unsupported (101) nanosheet comprising 8 cationic layers of orthorhombic Pca21-Hf₀.₅Zr₀.₅O₂, [001] polar axis, layer-by-layer Hf/Zr ordering, biaxial strain ε = +3%, adsorbate-free by r²SCAN+rVV10 (remark: not checked against measurements; it may have no barrier to the lower form; only metastable) → mean bond length of O bound to 2 cations (at the polarization's negative face) 1.98 Å, mean Bader charge of O bound to 2 cations (at the polarization's negative face) -1.24 e, mean bond length of O bound to 3 cations (at the polarization's negative face) 2.17 Å, mean Bader charge of O bound to 3 cations (at the polarization's negative face) -1.34 e
unsupported (101) nanosheet comprising 8 cationic layers of orthorhombic Pca21-ZrO₂, c as the polar axis, unpassivated by r²SCAN+rVV10 (remark: not checked against measurements; it may have no barrier to the lower form; only metastable) → mean bond length of O bound to 2 cations (at the polarization's negative face) 2.00 Å, mean Bader charge of O bound to 2 cations (at the polarization's negative face) -1.24 e, mean bond length of O bound to 3 cations (at the polarization's negative face) 2.15 Å, mean Bader charge of O bound to 3 cations (at the polarization's negative face) -1.31 e
a free-standing (010) film of 5 cation layers cut from polar orthorhombic (Pca21) HfO2, polar axis c, bare by r²SCAN+rVV10 (remark: not checked against measurements; it may have no barrier to the lower form; only metastable) → mean bond length of O bound to 2 cations (at the face with the higher vacuum level) 1.98 Å, mean Bader charge of O bound to 2 cations (at the face with the higher vacuum level) -1.23 e, mean bond length of O bound to 4 cations (at the face with the higher vacuum level) 2.21 Å, mean Bader charge of O bound to 4 cations (at the face with the higher vacuum level) -1.36 e
a free-standing (101) film of 4 cation layers cut from anatase (I41/amd) TiO2, 2×1 cell, with 1 H2O taken up on each face per 39 Å² cell by r²SCAN+rVV10 (remark: not checked against measurements) → mean bond length of O bound to 2 cations (at the surface) 1.85 Å, mean Bader charge of O bound to 2 cations (at the surface) -1.08 e, mean bond length of O bound to 3 cations (at the surface) 1.97 Å, mean Bader charge of O bound to 3 cations (at the surface) -1.20 e, mean bond length of H2O bound to 1 cation (at the surface) 2.26 Å, mean Bader charge of H2O bound to 1 cation (at the surface) 0.04 e
unsupported monoclinic θ-Al₂O₃(001) film (C2/m, 6 cation layers), indexed on a 11.8 × 2.9 × 5.6 Å cell, 2×1 cell, with 1 × (O added as a peroxide) on each face per 34 Å² cell by r²SCAN+rVV10 (remark: not checked against measurements) → mean bond length of O bound to 2 cations (at the surface) 1.79 Å, mean Bader charge of O bound to 2 cations (at the surface) -1.61 e, mean bond length of O bound to 3 cations (at the surface) 1.86 Å, mean Bader charge of O bound to 3 cations (at the surface) -1.65 e, mean bond length of O bound to 4 cations (at the surface) 1.91 Å, mean Bader charge of O bound to 4 cations (at the surface) -1.68 e